Computed values

amorphous SiO2 with 4.1 OH per 100 Å² of surface, (cyclopentadienyl)trimethoxohafnium adsorbed, supercell area of 1.45 nm²
functional: transition-state theory on r2SCAN+rVV10
remark: not checked against measurements; one patch of a glass that a learned potential made; the slab has a lower form
Arrhenius activation energy for molecular desorption (250 °C): 1.36 eV
log₁₀ of the Arrhenius prefactor for desorption of the intact molecule, in s⁻¹, at 250 °C: 22.1
log10 of the rate constant for non-dissociative desorption in s⁻¹ at 150 °C: 6.0
log10 of the rate constant for non-dissociative desorption in s⁻¹ at 250 °C: 9.1
log10 of the rate constant for non-dissociative desorption in s⁻¹ at 350 °C: 11.1
log10 of the rate constant for non-dissociative desorption in s⁻¹ at 450 °C: 12.6

bare W(110), imidazole adsorbed, 1.13 nm² cell
functional: transition-state theory on optB88-vdW//r2SCAN+rVV10
remark: not checked against measurements
Arrhenius activation energy for molecular desorption (250 °C): 2.32 eV
log10 of the rate constant for non-dissociative desorption in s⁻¹ at 150 °C: -8.5
log10 of the rate constant for non-dissociative desorption in s⁻¹ at 250 °C: -3.2
log10 of the rate constant for non-dissociative desorption in s⁻¹ at 350 °C: 0.3
log10 of the rate constant for non-dissociative desorption in s⁻¹ at 450 °C: 2.9